compound; space group; case; theory; E_vac − E_F [eV]
tetragonal Y2NBi; P4/nmm, #129; (100) surface, t_film = 11.3 Å; GGA-PBEsol; 3.31
orthorhombic ZrIrCu; Cmcm, #63; (100) surface, t_film = 6.3 Å; GGA-PBEsol; 4.51
orthorhombic AgCu5; Amm2, #38; (110) surface, t_film = 5.5 Å; HSE; 4.29
orthorhombic Y6Rh5Cu; Cmmm, #65; (010) surface, t_film = 21.5 Å; HISS; 3.44